{"compound": "loss of H⁺ from the neutral complex [Ge(H2PO4)2(OH)2(H2O)] to give [Ge(H2PO4)2(OH)3]⁻ in water", "system": "ligand, in any protonation state: phosphate", "method": "LC-ωPBE-D3(BJ)/SMD//B3LYP-D4 with no outer waters and a literature proton hydration energy", "remark": "the same calculation in ωB97M-V/SMD missed its lab check; the method's mean absolute error on like measurements is 4.1 log units", "acid dissociation exponent at 25 °C": -2.0}
{"compound": "3C-SiC", "space_group": "F-43m", "system": "Li on Si's site, charge -1, 2 unpaired electrons, no free-carrier scattering, 1e20 defects/cm³", "method": "PBEsol (partly with r2SCAN force constants) + T-matrix and Boltzmann transport", "remark": "the same calculation in r2SCAN missed its lab check on dopants that give free carriers; the defect's scattering is probably a little low; leaves out scattering by the defect's spin or reorientation; may not be converged in the phonon mesh; rough, as its electronic state depends on the k-points; sensitive to a small gap between the defect's levels", "κ_lat(200 K) [W/m-K]": 318, "κ_lat(400 K) [W/m-K]": 170, "κ_lat(600 K) [W/m-K]": 120}
{"compound": "free-standing Hf0.5Zr0.5O2 slab (parent phase: polar orthorhombic Pca21, orientation: (100), cation layers: 6)", "system": "c-axis polar, Hf and Zr planes alternating, 1×2 supercell, no adsorbates, 2 Nd replacing Hf plus 1 O vacancy per 51 Å² cell, dopants in the mid-film layers", "method": "PBEsol on r2SCAN+rVV10 geometries", "remark": "not checked against measurements; the doped film is only metastable", "E_sol, Nd from hexagonal Nd2O3, monoclinic HfO2 given off [eV per Nd]": 0.601}
{"compound": "orthorhombic molybdenum mononitride", "space_group": "Pnma", "system": "interstitial He diffusion, direction of minimum diffusion coefficient: [001]", "method": "PBEsol + harmonic transition-state theory on rescaled r2SCAN geometries and vibrations", "remark": "not checked against measurements; most of the impurity would be trapped at vacancies, so a measured diffusivity would be lower", "log10 diffusivity (m²/s, T = 100 °C)": -27.7, "log10 diffusivity (m²/s, T = 400 °C)": -18.0, "log10 diffusivity (m²/s, T = 800 °C)": -13.6, "Arrhenius activation energy Ea of diffusion at 400 °C [eV]": 1.61, "log₁₀ of the diffusivity prefactor in m²/s at 400 °C": -6.0}
{"compound": "stibnite antimony(III) sulfide", "system": "Pd at the Sb position (Pd(Sb)), substitutional on Wyckoff letter c (multiplicity 4), sulfur coordination number 5, mean neighbour distance 2.70 Å", "method": "r2SCAN+rVV10 with HSE06 band edges", "max. stable charge state q [e]": 1, "lowest stable charge state q [e]": -3}
{"compound": "interstitial hydrogen in amorphous indium gallium zinc oxide (In:Ga:Zn = 1:2:1)", "system": "171-atom supercell, sample 8", "method": "HSE06 + transition-state theory with r2SCAN prefactors", "remark": "a learned potential made the glass; the activation energy is too high, to judge by measurements", "log10 of the defect diffusion coefficient in cm²/s at 100 °C, with the Fermi level at the CBM and trapping at charge -1": -20.7, "log10 of the defect diffusion coefficient in cm²/s at 200 °C, with the Fermi level at the CBM and trapping at charge -1": -16.5, "log10 of the defect diffusion coefficient in cm²/s at 300 °C, with the Fermi level at the CBM and trapping at charge -1": -13.9, "log10 of the defect diffusion coefficient in cm²/s at 400 °C, with the Fermi level at the CBM and trapping at charge -1": -12.0}
{"compound": "alpha-aluminium oxide", "space_group": "R-3c", "system": "F–Hf complex (F(O)–Hf(Al)), charge +1, spin 1/2, about C1 symmetry, nucleus: O with 4 Al at 1.88 to 2.04 Å, 3.03 Å from the atom with the most spin", "method": "HSE06 hybrid DFT", "isotropic ¹⁷O HFCC [MHz]": -31.8, "¹⁷O dipolar hyperfine coupling T (A∥ = a_iso + 2T) [MHz]": -2.87, "CQ(¹⁷O) [MHz]": 2.43, "η": 0.24, "N↑ − N↓ in the atom's Voronoi cell [electrons]": 0.026, "atomic s spin population ρs (PAW sphere) [electrons]": 0.003}
{"compound": "clean Cu(110)", "system": "ordered monolayer of the amine C6H7N (R-NH2 → RNH2*, R = phenyl), areal density 4.46 nm⁻², 2-molecule supercell", "method": "r2SCAN+rVV10 on rev-vdW-DF2 geometries", "remark": "not checked against measurements", "WF of the uncoated surface [eV]": 4.56}
{"compound": "gaseous Mg(EtCp)(OH)", "system": "name: (ethylcyclopentadienyl)(hydroxo)magnesium", "method": "binary-encounter-Bethe (BEB) theory on G0W0 levels//ωB97X-D3(BJ)", "remark": "this method missed its lab check", "peak electron-impact total ionization cross section (TICS) [Å²]": 22.3}
{"compound": "acid dissociation [Pt(C3H4N2)(H2O)3]²⁺ ⇌ [Pt(C3H4N2)(OH)(H2O)2]⁺ + H⁺ in water", "system": "ligand, in any protonation state: pyrazole", "method": "LC-ωPBE-D3(BJ)/SMD//B3LYP-D4 with no outer waters and a literature proton hydration energy", "remark": "the same calculation in ωB97M-V/SMD missed its lab check; the method's mean absolute error on like measurements is 4.1 log units", "acid dissociation exponent at 25 °C": 0.4}
{"compound": "the reaction MoO(OH)Cl2* → MoO2Cl2* + H* on Mo/Si-terminated tetragonal MoSi2(110)", "method": "rev-vdW-DF2", "remark": "this method puts whole depositions too far uphill", "reaction energy at infinite separation of the adsorbed species [eV]": -0.04}
{"compound": "cubic CdMg3Te4", "space_group": "P-43m", "system": "Cu at the Cd position (Cu(Cd)), alloy with ordered site occupancies", "method": "r2SCAN+rVV10", "remark": "the spin is unsure", "number of unpaired electrons (q = +1)": 2, "number of unpaired electrons (q = 0)": 1, "number of unpaired electrons (q = -1)": 0.0, "Cu local moment for q = +1 (PAW sphere) [Bohr magnetons]": 0.38, "Cu local moment for q = 0 (PAW sphere) [Bohr magnetons]": 0.30}
{"compound": "zinc-blende InP", "space_group": "F-43m", "system": "N on P's site next to a vacancy of P, charge 0, spin 1/2, about C1 symmetry, nucleus: P with 4 In at 2.54 to 2.64 Å, 2.64 Å from the atom with the most spin, mean of 2 alike", "method": "HSE06 hybrid DFT", "remark": "this charge is never the stable one", "N↑ − N↓ in the atom's Voronoi cell [electrons]": 0.068, "atomic s spin population ρs (PAW sphere) [electrons]": 0.009, "site-projected net spin of p character (PAW sphere) [electrons]": 0.031, "d contribution to the site's PAW-sphere spin magnetisation [electrons]": 0.001}
{"compound": "gas-phase dissociation La(OH)(OiPr)2 → La(OiPr)2 + OH", "method": "PBE0-D3(BJ)//ωB97X-D3(BJ)", "remark": "not checked against measurements", "BDE at 0 K [eV]": 4.92}
{"compound": "bare amorphous InGaZnO4", "system": "reaction TiCl4 → TiCl3* + Cl* (dissociative adsorption), 1.16 nm² cell", "method": "r2SCAN+rVV10", "remark": "not checked against measurements; one patch of a glass that a learned potential made", "pre-reaction adsorption energy (negative = energetically favorable) [eV]": -3.22, "energy of reaction from isolated reactants to product [eV]": -3.20, "ΔEr (separated reactants → product) at the best site found [eV]": -3.32}
{"compound": "Al(N(CH3)2)I2* → AlI2* + N(CH3)2* on the Al-terminated D0_23-ZrAl3(110) surface", "method": "RPBE//rev-vdW-DF2", "remark": "this method puts whole depositions too far uphill", "reaction energy at infinite separation of the adsorbed species [eV]": -0.32}
{"compound": "cubic platinum dialuminide", "space_group": "Fm-3m", "system": "Fe diffusion by exchange with a vacancy, substituting for Al, as a complex with a vacant Al site", "method": "r2SCAN meta-GGA", "Bader charge on Fe in the most stable configuration [e]": 0.67, "local magnetic moment on Fe in the most stable configuration [Bohr magnetons]": 3.17, "relaxation volume in the lowest-energy state [Å³]": -6.5, "minimum Fe-Pt distance in the ground state [angstrom]": 2.53, "minimum Fe-Al distance in the ground state [angstrom]": 2.94}
{"compound": "parallel bilayer WSi2N4 sliding AbBcBbA BcCaCcB → AbBcBbA CaAbAaC (sites lettered from the bottom, anions in capitals)", "system": "strain: -2% biaxial, stacking order: bottom → top, anions: uppercase", "method": "DFT-LDA", "remark": "the same calculation in r2SCAN+rVV10 missed its lab check", "shear domain wall width (Frenkel-Kontorova model) [nm]": 8.86}
{"compound": "C-type yttrium(III) oxide", "system": "N–N complex (N(O)–N(O)), charge +1, spin 1/2, about C2 symmetry, nucleus: Y with 5 O at 2.23 to 2.30 Å and 1 N at 2.46 Å, 2.46 Å from the atom with the most spin, mean of 4 alike", "method": "HSE06 hybrid DFT", "remark": "the isotropic part lacks core polarization", "isotropic hyperfine constant a of yttrium-89 [MHz]": -22.7, "⁸⁹Y dipolar hyperfine coupling constant T (A∥ = A_iso + 2T) [MHz]": -2.56}
{"compound": "amorphous 2:3:1 indium-gallium-zinc oxide", "system": "O atom (neighbours Ga at 1.78 Å (which has 4 O), In at 2.05 Å (5 O), In at 2.18 Å (6 O)), pristine structure from quench run 5", "method": "HSE06 ΔSCF on r2SCAN geometries", "remark": "not checked against measurements; a learned potential made the glass", "core-electron binding energy shift ΔCEBE of O 1s from the O mean in the defect-free film [eV]": -0.13}
{"compound": "wurtzite Zn0.67Mg0.33O with gallium substituted on 8.33% of cation sites and a compensating cation-vacancy concentration of 4.17% of cation sites", "system": "0 GPa, Zn26Mg16Ga4O48 quasirandom supercell, single configuration", "method": "DFT (PBEsol)", "remark": "not checked against measurements", "longitudinal wave velocity along the c axis at constant electric displacement [km s⁻¹]": 6.18}
{"compound": "amorphous SiO2 with one OH group per six Si atoms (Si36O75H6 model)", "system": "reaction Si-O + H2S → Si-SH + H-O of one molecule with one Si-O bond, one scissile bond of 1.61 Å selected for a low-lying transition state, with 4 O around the target Si and 2 Si around the leaving O, whose other bond is at 140° to it", "method": "PBE0-D3(BJ) on r2SCAN+rVV10 geometries", "remark": "the same calculation in r2SCAN+rVV10 missed its lab check on reaction energies; the glass is a bond-switching model", "overall reaction energy from the free gas molecule and guest-free glass to the product (negative if downhill) [eV]": 0.51}
{"compound": "gas-phase dissociative electron attachment e⁻ + NbF5(SMe2) → NbF5⁻ + Me2S", "method": "ωB97M-V//ωB97X-D3(BJ)", "remark": "not checked against measurements", "thermochemical onset at 0 K [eV]": -1.06}
{"compound": "substitutional Cu on the Sc sublattice at the Al3Sc(111)/N-terminated wurtzite AlN(000-1) coincidence interface", "system": "Γ = 1/1.16 atoms/nm², 4:13 interface supercell, twisted by 13.9°, AlN lattice strained 3.2% and 3.2%", "method": "DFT (PBEsol)", "remark": "the same calculation in r2SCAN missed its lab check; an idealized interface, with no sites tried inside the AlN; the conductor would break within itself first; the fracture surfaces are metastable", "Rice-Wang ΔW_sep per solute, solute retained on the cleaved Al3Sc surface (< 0 embrittling) [eV]": 0.08}